Computed values

rev-vdW-DF2 run on TiLi₂Cl₆ (space group R3̄) finished: ΔHf = -1.89 eV/atom